1. LaVN3 in C2/m, temperature: 300, grain: 20: Boltzmann equation in r2SCAN directionally averaged lattice thermal conductivity κL at room temperature from the r2SCAN phonon BTE 2.05 W/(m K), minimum principal component of κph(300 K) from the BTE at the r²SCAN level 1.71 W/(m K), ratio of κL in the most conductive direction to that in the least conductive at room temperature (Boltzmann transport, r²SCAN) 1.41, r2SCAN Boltzmann-equation mean phonon linewidth relative to frequency at room temperature 6.89 %, fractional contribution of intermode tunnelling to κph at room temperature from the phonon Boltzmann equation in r2SCAN 22.35 %, mean phonon thermal conductivity κph at room temperature and 20 nm grain size calculated with the r2SCAN functional 1.43 W/(m K)
2. In5SnSb3Te in C2221, temperature: 300: Boltzmann equation in r2SCAN+rVV10 directionally averaged lattice thermal conductivity κL at room temperature from the r2SCAN phonon BTE 5.07 W/(m K), smallest principal value of the lattice thermal conductivity tensor at room temperature from r²SCAN with van der Waals interactions 4.37 W/(m K), ratio of the largest to the smallest principal lattice thermal conductivity at room temperature in r2SCAN with van der Waals interactions 1.28, mean fractional phonon linewidth ⟨Γ/ω⟩ at room temperature from vdW-corrected r²SCAN 1.4 %
3. Y4Zr3O12 in P1, temperature: 300: Boltzmann equation in r2SCAN directionally averaged lattice thermal conductivity κL at room temperature from the r2SCAN phonon BTE 3.57 W/(m K), minimum principal component of κph(300 K) from the BTE at the r²SCAN level 2.94 W/(m K), ratio of κL in the most conductive direction to that in the least conductive at room temperature (Boltzmann transport, r²SCAN) 1.48, mode-averaged phonon linewidth normalized by frequency at room temperature with the r2SCAN meta-GGA 3.0 %, relative coherence contribution to the lattice thermal conductivity at room temperature (r2SCAN) 17.7 %
4. MgZn4S5 in I-4, temperature: 300: Boltzmann equation in r2SCAN+rVV10 directionally averaged lattice thermal conductivity κL at room temperature from the r2SCAN phonon BTE 21.16 W/(m K), minimum principal component of κph(300 K) from the BTE at the r²SCAN level 20.21 W/(m K), ratio of κL in the most conductive direction to that in the least conductive at room temperature (Boltzmann transport, r²SCAN) 1.07, r2SCAN Boltzmann-equation mean phonon linewidth relative to frequency at room temperature 1.46 %, fractional contribution of intermode tunnelling to κph at room temperature from the phonon Boltzmann equation in r2SCAN 0.78 %
5. InAlO3 in R-3, temperature: 300, grain: 20: Boltzmann equation in r2SCAN directionally averaged lattice thermal conductivity κL at room temperature from the r2SCAN phonon BTE 13.34 W/(m K), minimum principal component of κph(300 K) from the BTE at the r²SCAN level 12.77 W/(m K), ratio of κL in the most conductive direction to that in the least conductive at room temperature (Boltzmann transport, r²SCAN) 1.13, r2SCAN Boltzmann-equation mean phonon linewidth relative to frequency at room temperature 1.39 %, fractional contribution of intermode tunnelling to κph at room temperature from the phonon Boltzmann equation in r2SCAN 2.63 %, mean phonon thermal conductivity κph at room temperature and 20 nm grain size calculated with the r2SCAN functional 4.16 W/(m K)
6. AgCd2AlS4 in Pmn21, temperature: 300: Boltzmann equation in r2SCAN+rVV10 directionally averaged lattice thermal conductivity κL at room temperature from the r2SCAN phonon BTE 1.62 W/(m K), minimum principal component of κph(300 K) from the BTE at the r²SCAN level 1.48 W/(m K), ratio of κL in the most conductive direction to that in the least conductive at room temperature (Boltzmann transport, r²SCAN) 1.20, r2SCAN Boltzmann-equation mean phonon linewidth relative to frequency at room temperature 2.67 %, fractional contribution of intermode tunnelling to κph at room temperature from the phonon Boltzmann equation in r2SCAN 6.77 %
7. wurtz-stannite Cu2HgSiS4: Boltzmann equation in r2SCAN directionally averaged lattice thermal conductivity κL at room temperature from the r2SCAN phonon BTE 1.48 W/(m K), minimum principal component of κph(300 K) from the BTE at the r²SCAN level 1.18 W/(m K), ratio of κL in the most conductive direction to that in the least conductive at room temperature (Boltzmann transport, r²SCAN) 1.44, r2SCAN Boltzmann-equation mean phonon linewidth relative to frequency at room temperature 4.07 %, fractional contribution of intermode tunnelling to κph at room temperature from the phonon Boltzmann equation in r2SCAN 9.87 %
8. Mg2ZnTe3 in Cmc21, temperature: 300: Boltzmann equation in r2SCAN directionally averaged lattice thermal conductivity κL at room temperature from the r2SCAN phonon BTE 9.70 W/(m K), lattice thermal conductivity along the least conductive direction at room temperature (r2SCAN) 8.72 W/(m K), ratio of κL in the most conductive direction to that in the least conductive at room temperature (Boltzmann transport, r²SCAN) 1.24, r2SCAN Boltzmann-equation mean phonon linewidth relative to frequency at room temperature 1.02 %, fractional contribution of intermode tunnelling to κph at room temperature from the phonon Boltzmann equation in r2SCAN 0.83 %